Q: What does mBEEF give for TaV2SiC4 in P3m1?
A: The E_f is 0.05 eV per atom.

Task: estimate the HSE06 result for monoclinic HfPtS₂Se₂ in C2/m (remark: doubtful: it includes the strain energy of another functional's geometry).
Answer: E_f -1.00 eV per atom

Q: What does HSE06 give for orthorhombic ordered Zn₀.₇₅Hg₀.₂₅S in Cmmm?
A: The E_f is -0.47 eV per atom.

Q: What does PBEsol give for monoclinic ordered HfTa₀.₅Nb₀.₅C₂ in P2/m?
A: The E_f is -0.86 eV per atom.

Task: estimate the LDA result for tetragonal SrAg₂P in I4̄m2 (remark: doubtful: it includes the strain energy of another functional's geometry).
Answer: E_f -0.39 eV per atom

Task: estimate the r2SCAN result for VRh in P2/m.
Answer: E_f -0.43 eV per atom

Task: estimate the rVV10 result for monoclinic HfSnS₂Se₂ in C2/m.
Answer: E_f -0.90 eV per atom

Q: What does mBEEF give for trigonal CaAl₂C₂ in P3̄m1?
A: The E_f is -0.39 eV per atom.

Task: estimate the r2SCAN result for cubic Pb₆SiO₈ in F4̄3m.
Answer: E_f -1.61 eV per atom

Q: What does LDA give for tetragonal AuGaTe₂ in I4̄2d (remark: doubtful: it includes the strain energy of another functional's geometry)?
A: The E_f is -0.13 eV per atom.

Task: estimate the r2SCAN result for rhombohedral RbFeO₃ in R3̄m.
Answer: E_f -1.26 eV per atom

Task: estimate the MACE-MPA-0 (machine-learned potential) result for cubic TaRh₂Al in Fm3̄m.
Answer: E_f -0.71 eV per atom

Task: estimate the r2SCAN+D3(BJ) result for orthorhombic Hf₆W₃Pd₂Au in Cmmm.
Answer: E_f -0.33 eV per atom

Task: estimate the PBEsol result for orthorhombic SrMg₂Se₃ in Immm.
Answer: E_f -1.47 eV per atom

Q: What does WC give for monoclinic ordered SrBr₀.₂₅Cl₁.₇₅ in Pm (remark: doubtful: it includes the strain energy of another functional's geometry)?
A: The E_f is -2.52 eV per atom.

Q: What does r2SCAN give for tetragonal BaRu₂BGe₂ in P4/mmm?
A: The E_f is -0.45 eV per atom.